## trigonal YZr$_2$N$_3$ (space group P$\bar{3}$m1, no. 164), species: N2
r²SCAN results
energy required to liberate one N$_2$ molecule: 7.34 eV per molecule
first-step weight loss due to N$_2$ release: 2.2 %